Simulation summary

## (100)-oriented Ti2V3Si4 surface (#14), d_slab = 12.1 Å
PBEsol+DMFT results
largest long-lived d-shell local moment in the paramagnetic state: 0.299 μB
maximum equal-time d-shell moment: 1.877 μB
quasiparticle mass enhancement factor m*/m_b: 1.252

## Fe5CoNi4 (P4/m)
PBEsol+DMFT results
largest long-lived d-shell local moment in the paramagnetic state: 2.220 μB
maximum equal-time d-shell moment: 2.577 μB

## TiHf2C2N (#156), Se-for-C substitution (next to 3 Hf and 3 Ti), sublattice concentration 1/8
PBEsol+DMFT results
largest long-lived d-shell local moment in the paramagnetic state: 0.185 μB
maximum equal-time d-shell moment: 1.521 μB

## PtNi3 (#139)
PBEsol+DMFT results
largest long-lived d-shell local moment in the paramagnetic state: 0.333 μB
maximum equal-time d-shell moment: 1.057 μB
quasiparticle mass enhancement factor m*/m_b: 2.015

## TiIrCoAl (#216), Mn-for-Ir substitution, sublattice concentration 1/8
PBEsol+DMFT results
largest long-lived d-shell local moment in the paramagnetic state: 0.608 μB
maximum equal-time d-shell moment: 1.807 μB

## CrS2 (#160)
PBEsol+DMFT results
largest long-lived d-shell local moment in the paramagnetic state: 0.000 μB
maximum equal-time d-shell moment: 1.916 μB

## NaLi2MoF6 (R-3)
PBEsol+DMFT results
largest long-lived d-shell local moment in the paramagnetic state: 2.878 μB
maximum equal-time d-shell moment: 2.969 μB

## (100)-oriented FeRh2Ge surface (#139), d_slab = 4.0 Å
PBEsol+DMFT results
largest long-lived d-shell local moment in the paramagnetic state: 2.948 μB
maximum equal-time d-shell moment: 3.058 μB

## Sr2TaNbO6 (#123), neutral O-site vacancy (next to 1 Nb and 1 Ta), periodic cell with 30 atoms
PBEsol+DMFT results
largest long-lived d-shell local moment in the paramagnetic state: 0.325 μB
maximum equal-time d-shell moment: 1.640 μB

## Rh2CoSe6, (100) film, thickness ≈ 9 Å, indices referred to the ordered cell, S substituted for the outermost Se
PBEsol+DMFT results
largest long-lived d-shell local moment in the paramagnetic state: 0.299 μB
maximum equal-time d-shell moment: 1.426 μB
quasiparticle mass enhancement factor m*/m_b: 1.290

## Mn3Se4Te2 (P3m1), neutral Se vacancy (site 1 of 4), 36-atom cell
PBEsol+DMFT results
largest long-lived d-shell local moment in the paramagnetic state: 3.744 μB
maximum equal-time d-shell moment: 3.882 μB

## KCrS2 (#164)
PBEsol+DMFT results
largest long-lived d-shell local moment in the paramagnetic state: 3.144 μB
maximum equal-time d-shell moment: 3.345 μB

## ZrMn4In (#216), Ti-for-Zr substitution, sublattice concentration 1/4
PBEsol+DMFT results
largest long-lived d-shell local moment in the paramagnetic state: 1.124 μB
maximum equal-time d-shell moment: 2.308 μB

## Hf3MnIr2 (P4/mmm), (110) surface, 4.6 Å film
PBEsol+DMFT results
largest long-lived d-shell local moment in the paramagnetic state: 2.525 μB
maximum equal-time d-shell moment: 2.995 μB

## SrMn2C2 (I4/mmm), (100) surface, 5.3 Å film
PBEsol+DMFT results
largest long-lived d-shell local moment in the paramagnetic state: 2.220 μB
maximum equal-time d-shell moment: 2.757 μB

## La2Ir3NiP4 (#115), neutral P on the Ni site, periodic cell with 40 atoms
PBEsol+DMFT results
largest long-lived d-shell local moment in the paramagnetic state: 0.087 μB
maximum equal-time d-shell moment: 1.012 μB

## CoPtNi3 (#107), neutral Co on the Ni site (next to 4 Co and 8 Ni), periodic cell with 25 atoms
PBEsol+DMFT results
largest long-lived d-shell local moment in the paramagnetic state: 1.338 μB
maximum equal-time d-shell moment: 1.783 μB

## LiNi2P2 (#139), neutral Ni-site vacancy, periodic cell with 25 atoms
PBEsol+DMFT results
largest long-lived d-shell local moment in the paramagnetic state: 0.074 μB
maximum equal-time d-shell moment: 0.998 μB

## Ca4Mg2Co3Rh (#5)
PBEsol+DMFT results
largest long-lived d-shell local moment in the paramagnetic state: 0.923 μB
maximum equal-time d-shell moment: 1.497 μB
quasiparticle mass enhancement factor m*/m_b: 2.245

## BaLaMn2S5 (P4/mmm)
PBEsol+DMFT results
remark: not the ground state
largest long-lived d-shell local moment in the paramagnetic state: 4.019 μB
maximum equal-time d-shell moment: 4.124 μB

## D03 Fe3Ga (#225), Hg-for-Ga substitution, sublattice concentration 1/8
PBEsol+DMFT results
largest long-lived d-shell local moment in the paramagnetic state: 2.381 μB
maximum equal-time d-shell moment: 2.649 μB

## TaWSSe3 (#187), Nb-for-Ta substitution, sublattice concentration 1/6
PBEsol+DMFT results
largest long-lived d-shell local moment in the paramagnetic state: 0.295 μB
maximum equal-time d-shell moment: 1.709 μB

## Co4Ni (C2/m), (001) surface, 10.5 Å film
PBEsol+DMFT results
largest long-lived d-shell local moment in the paramagnetic state: 1.369 μB
maximum equal-time d-shell moment: 1.796 μB
quasiparticle mass enhancement factor m*/m_b: 2.734

## NbWPtAl5 (#25)
PBEsol+DMFT results
largest long-lived d-shell local moment in the paramagnetic state: 0.122 μB
maximum equal-time d-shell moment: 1.734 μB
quasiparticle mass enhancement factor m*/m_b: 1.044

## Ni, W on a lattice site, sublattice concentration 1/27
PBEsol+DMFT results
largest long-lived d-shell local moment in the paramagnetic state: 0.300 μB
maximum equal-time d-shell moment: 1.039 μB

## Hf3TaMn4 (P4/mmm)
PBEsol+DMFT results
largest long-lived d-shell local moment in the paramagnetic state: 0.548 μB
maximum equal-time d-shell moment: 1.945 μB
quasiparticle mass enhancement factor m*/m_b: 1.436

## VRu4Si3 (#123)
PBEsol+DMFT results
largest long-lived d-shell local moment in the paramagnetic state: 0.894 μB
maximum equal-time d-shell moment: 1.943 μB
quasiparticle mass enhancement factor m*/m_b: 1.776

## AgNiO2, (001) film, about 7 Å thick (on the ordered crystal's own axes), with Au for the outermost Ag
PBEsol+DMFT results
largest long-lived d-shell local moment in the paramagnetic state: 1.435 μB
maximum equal-time d-shell moment: 1.652 μB

## (110)-oriented Fe5Sn surface (#12), d_slab = 14.2 Å
PBEsol+DMFT results
largest long-lived d-shell local moment in the paramagnetic state: 2.584 μB
maximum equal-time d-shell moment: 2.760 μB

## (110)-oriented CrAl surface (#74), d_slab = 6.1 Å
PBEsol+DMFT results
largest long-lived d-shell local moment in the paramagnetic state: 2.798 μB
maximum equal-time d-shell moment: 3.248 μB

## Fe5GaP (#123), neutral Fe on the P site, periodic cell with 28 atoms
PBEsol+DMFT results
largest long-lived d-shell local moment in the paramagnetic state: 1.910 μB
maximum equal-time d-shell moment: 2.363 μB

## SrMnSb2 (P4/nmm), (101) surface, 4.1 Å film
PBEsol+DMFT results
remark: not the ground state
largest long-lived d-shell local moment in the paramagnetic state: 3.711 μB
maximum equal-time d-shell moment: 3.818 μB